Computed values

When tetragonal Mn2 Si2 Y1 (I4/mmm, No. 139) is calculated with phonons alone in PBEsol, with the spins held in order, at 300 K, the phonon-limited electron mean free path at room temperature is 6.7 nm and the phonon contribution to the electrical resistivity at room temperature is 29.63 μΩ cm.
When rhombohedral Au2 Cs1 Zn1 (R$\bar{3}$m, No. 166) is calculated with r²SCAN, the formation energy from the elements is -0.30 eV per atom.
We ran r²SCAN on triclinic O18 Pb2 Sn1 Ti3 W3 (P$\bar{1}$, No. 2) and found that its formation energy from the elements is -2.46 eV per atom.
When cubic O12 Sr4 Ta3 Ti1 (Im$\bar{3}$m, No. 229) is calculated with r2SCANh, the theoretical band gap is 0.00 eV.
We ran r²SCAN on orthorhombic Al2 O6 Te1(010) (Pbcn, No. 60) and found that its surface energy is 1.49 J/m2.
When orthorhombic As4 Rb5 Ta1 Tl2 (Pnma, No. 62) is calculated with r2SCAN+rVV10, the mean atomic volume is 34.0 Å³ per atom.
We ran r²SCAN on trigonal Ir1 Os1 Re6 (P$\bar{3}$m1, No. 164) and found that its formation energy from the elements is -0.15 eV per atom.
We ran r²SCAN on tetragonal Li1 N2 V1 (I$\bar{4}$2d, No. 122) and found that its mean atomic volume is 11.2 Å³ per atom.
We ran r²SCAN on the (10-10) surface of AgTiS2 (P63/mmc) and found that its WF is 4.79 eV.
When rhombohedral La1 S2 Tl1 (R$\bar{3}$m, No. 166) is calculated with r2SCAN+rVV10, the density is 5.86 g/cm3, the ΔE vs. competing phases is 6 meV per atom and the cohesive energy is 4.91 eV per atom.
We ran r2SCAN+rVV10 on SrCaPbSe3 (I4mm) and found that its theoretical band gap is 1.51 eV.
When rhombohedral B2 Cr1 Fe1 O6 (R$\bar{3}$, No. 148) is calculated with r2SCAN+U, the mean atomic volume is 8.8 Å³ per atom.